CuAsN₂(110) in I-42d, No. 122, film 9.6 angstroms in thickness
functional: DFT-PBE
work function: 5.11 eV

LiAl₃, thin film exposing the (111) face, thickness ~12 Å, Ga replacing the outermost Al atoms
functional: PBE+D3
remark: doubtful
density of states within about 0.2 eV of the Fermi energy: 0.356 states/eV per atom

ordered NiGe₀.₅Si₀.₅(010) in Pmc2₁, No. 26, film 11.5 angstroms in thickness
functional: PET-OMat-S (machine-learned potential)
γ_surf: 1.79 J m⁻²

rock-salt HfC in Fm-3m, (001) surface, 4.6 Å film
functional: DFT-PBE
remark: doubtful: it includes the strain energy of another functional's geometry
γ_surf: 1.88 J m⁻²
lab value: HfC (phase not stated): mean surface energy 2.13 J/m² (1723 K, multiphase equilibrium)